Calculated properties

## triclinic lithium bichromate (Li2Cr2O7) [P-1]
r2SCAN+rVV10 results
bulk modulus: 43 GPa

## monoclinic Sr6Zr3O10S2 [P21/c]
r²SCAN results
bulk modulus: 104 GPa

## cubic Sc2CoIn [Fm-3m]
r²SCAN results
bulk modulus: 85 GPa

## monoclinic Rh3In2Al [P2/m]
r²SCAN results
bulk modulus: 180 GPa

## tetragonal Cu4Ga3OsTe8 [P-4]
r²SCAN results
bulk modulus: 57 GPa

## MgAl6TcSi16O40(O2)4 [P1]
r2SCAN+rVV10 results
bulk modulus: 60 GPa

## BaSm2ZnSe5 [I4/mcm]
r2SCAN+rVV10 results
bulk modulus: 61 GPa

## monoclinic Cs2ZnGeS4 [C2]
r²SCAN results
bulk modulus: 16 GPa

## triclinic Cs4Fe5Ge7O24 [P-1]
r2SCAN+U results
bulk modulus: 35 GPa

## monoclinic Y3AlO6 [P21/c]
r²SCAN results
bulk modulus: 177 GPa

## trigonal W2Te3Se [P3m1]
r2SCAN+rVV10 results
bulk modulus: 43 GPa

## hexagonal Re4MnC3 [P-6m2]
r²SCAN results
bulk modulus: 308 GPa

## Sc4CoRu3 [I4/mmm]
r²SCAN results
bulk modulus: 131 GPa

## cubic Mn8Fe3H22 [P-43m]
r²SCAN results
bulk modulus: 81 GPa

## rhombohedral HfTa2C2 [R-3m]
GGA-PBEsol results
bulk modulus: 262 GPa

## 1T-VS2 [P-3m1]
r2SCAN+rVV10 results
bulk modulus: 42 GPa

## trigonal Li32Hf16AsN31 [P3m1]
r²SCAN results
bulk modulus: 134 GPa

## AlB2-type ThAl2
r²SCAN results
bulk modulus: 91 GPa

## trigonal Ni7Be5 [P-3m1]
r²SCAN results
bulk modulus: 203 GPa

## tetragonal Ti4WN5 [I4/m]
r²SCAN results
bulk modulus: 313 GPa

## tetragonal Hf3Pd5In [P4/nmm]
r²SCAN results
bulk modulus: 151 GPa

## triclinic CsKPtTe2Se [P-1]
r2SCAN+rVV10 results
bulk modulus: 18 GPa

## tetragonal Ti5AlBi [I4/mmm]
r²SCAN results
bulk modulus: 94 GPa

## cubic SrCdZn3Se5 [P213]
r2SCAN+rVV10 results
bulk modulus: 49 GPa

## K3Pd8Hg [Cm]
r²SCAN results
bulk modulus: 78 GPa

## trigonal Er6MgGe2S14 [P3]
r²SCAN results
bulk modulus: 68 GPa

## orthorhombic Mn3N [Cmmm]
r²SCAN results
bulk modulus: 114 GPa

## tetragonal Sc8RuPd5CuAu [P4/nmm]
r²SCAN results
bulk modulus: 118 GPa

## triclinic ZnNiIn4Al4F30 [P-1]
r2SCAN+rVV10 results
bulk modulus: 43 GPa

## monoclinic Ag2MgGeO4 [P2/m]
r²SCAN results
bulk modulus: 144 GPa

## monoclinic KW7Si6N18 [C2/m]
r²SCAN results
bulk modulus: 115 GPa

## trigonal Ca4Cu2Te3 [P-3m1]
GGA-PBEsol results
bulk modulus: 46 GPa